S2SeTi3 [P-6m2, #187] / PBE / unit cell dimension a 3.317 Å / unit-cell parameter c 9.851 Å
Cr2NbO8Ta [Imm2, #44] / PBE (remark: doubtful: it includes the strain energy of another functional's geometry) / formation enthalpy -2.5 eV atom⁻¹
PbCdSSe [R3m], (11-20) surface, 6.1 Å film / HSE03 / IP 5.5 eV
FeNiS4 [P2/m, #10] / LDA / formation enthalpy -0.7 eV atom⁻¹
NNbTa [P3m1, #156], (11-20)-oriented surface, 4.6 Å slab / AM05 (remark: doubtful: it includes the strain energy of another functional's geometry) / specific surface energy 3.0 J/m²
Mg2ZnO3 [I4/mmm], (001) surface, 6.3 Å film / PBE (remark: doubtful: it includes the strain energy of another functional's geometry) / specific surface energy 0.8 J/m²
Cd2PbSe6Zn3 [Cm, #8] / PBE / electron effective mass m* 0.29 mₑ
Mo4S3Te5 [Cm, #8], neutral missing Te atom (site 2 of 5), 24-atom host supercell, chemical potentials taken from the elemental phases / MACE-MPA-0 (machine-learned potential) (remark: doubtful: it includes the strain energy of another functional's geometry) / E_form 2.1 eV
corundum-type V2O3 [R-3c] / PBE / formation enthalpy -2.3 eV atom⁻¹; vs experimental value: formation enthalpy = -1210 kJ/mol (298 K)
NbTa2Te6 [C2/m, #12], (0 1 0)-oriented surface, 3.6 Å slab / PBEsol / mean nearest-neighbor separation 2.663 Å / film thickness t from the outermost nuclear positions 2.800 Å / minimum interatomic distance 2.660 Å
AlAs2GaIn2Sb2 [Pm, #6] / PET-MAD-S 1.6 (machine-learned potential) / volume per atom 29 Å^3/atom
As2GaIn2Sb [P3m1, #156], (11-20)-oriented surface, 6.5 Å slab / r2SCAN+D4 / conduction band minimum below the vacuum level 4.5 eV
Fe5Ni2 [C2/m], (100) surface, 12.2 Å film / WC / net magnetization 1.9 μB/atom
MoSSe3W [P3m1, #156], As at the Se position (site 3 of 3), 1-in-12 doping, with -2% equibiaxial strain parallel to (0001) / PET-OMat-S+D3(BJ) (machine-learned potential) / energy of substitution 1.0 eV
Hg3STe2 [P3m1, #156], (11-20)-oriented surface, 8.9 Å slab / PBEsol (remark: doubtful: the cells may differ in a second way, such as a distortion that only some of them made, so their differences needn't come from the stated change) / IP 5.1 eV
SnW2MoS8 [P3m1], neutral S-on-W antisite (site 1 of 2), 36-atom cell / PBE / electronic DOS in a window of about ±0.4 eV centered on the Fermi energy 0.149 states/eV per atom